Computed values

Compound	Case	Functional	Remark	Vacancy-assisted diffusion activation energy measured from the Ru self-diffusion value (difference of migration barriers, less the binding to the vacancy) [eV]
Ga-for-Ru substitution in amorphous Ru50Ti50	site-averaged	RPBE on r²SCAN geometries	the same calculation in r2SCAN missed its lab check; a learned potential made the glass; sites were chosen for an easy hop of the host's atom	-0.18